First-principles data

[scalar-relativistic LDA] Mg + Ba system (two neutral atoms in free space), lowest electronic state found, relative to the separate atoms (remark: not checked against measurements): interaction energy (3 Å apart) = 0.390 eV, interaction energy (3.25 Å apart) = 0.071 eV, interaction energy (3.5 Å apart) = -0.144 eV
[scalar-relativistic MP2] O + Lu system (two neutral atoms in free space), lowest electronic state found, relative to the separate atoms (remark: not checked against measurements): interaction energy (0.5 Å apart) = 829.0 eV, interaction energy (0.6 Å apart) = 451.6 eV, interaction energy (0.7 Å apart) = 248.4 eV, interaction energy (0.8 Å apart) = 137.3 eV, interaction energy (0.9 Å apart) = 75.69 eV, interaction energy (1 Å apart) = 41.45 eV
[scalar-relativistic r2SCAN] Ru + Ba system (two neutral atoms in free space), lowest electronic state found, relative to the separate atoms (remark: not checked against measurements): interaction energy (1.4 Å apart) = 37.18 eV, interaction energy (1.5 Å apart) = 21.43 eV, interaction energy (1.6 Å apart) = 11.43 eV, interaction energy (1.8 Å apart) = 1.350 eV, interaction energy (2 Å apart) = -1.912 eV, interaction energy (2.2 Å apart) = -2.818 eV
[scalar-relativistic MP2] an isolated pair of neutral Sb and Bi atoms, lowest electronic state found, relative to the separate atoms (remark: not checked against measurements; lacks spin-orbit coupling, which matters here): interaction energy (1.2 Å apart) = 155.5 eV, interaction energy (1.3 Å apart) = 101.4 eV, interaction energy (1.4 Å apart) = 66.64 eV, interaction energy (1.5 Å apart) = 43.82 eV, interaction energy (1.6 Å apart) = 28.53 eV, interaction energy (1.8 Å apart) = 10.99 eV
[scalar-relativistic LDA] Be + Zn system (two neutral atoms in free space), lowest electronic state found, relative to the separate atoms (remark: not checked against measurements): interaction energy (0.1 Å apart) = 8508.8 eV, interaction energy (0.125 Å apart) = 5925.7 eV, interaction energy (0.15 Å apart) = 4309.2 eV, interaction energy (0.2 Å apart) = 2457.5 eV, interaction energy (0.25 Å apart) = 1508.0 eV, interaction energy (0.3 Å apart) = 985.5 eV
[scalar-relativistic ωB97M-V] Se + I system (two neutral atoms in free space), lowest electronic state found, relative to the separate atoms (remark: not checked against measurements): interaction energy (2.2 Å apart) = -1.515 eV, interaction energy (2.4 Å apart) = -2.091 eV
[scalar-relativistic r2SCAN] Xe + Tl system (two neutral atoms in free space), lowest electronic state found, relative to the separate atoms (remark: not checked against measurements; lacks spin-orbit coupling, which matters here): interaction energy (1.2 Å apart) = 163.2 eV, interaction energy (1.3 Å apart) = 109.8 eV, interaction energy (1.4 Å apart) = 75.20 eV, interaction energy (1.5 Å apart) = 52.29 eV, interaction energy (1.6 Å apart) = 36.77 eV, interaction energy (1.8 Å apart) = 18.63 eV
[scalar-relativistic ωB97M-V] I + Xe system (two neutral atoms in free space), lowest electronic state found, relative to the separate atoms (remark: not checked against measurements): interaction energy (2.4 Å apart) = 3.119 eV, interaction energy (2.6 Å apart) = 1.492 eV, interaction energy (2.8 Å apart) = 0.664 eV, interaction energy (3 Å apart) = 0.256 eV, interaction energy (3.25 Å apart) = 0.035 eV, interaction energy (3.5 Å apart) = -0.040 eV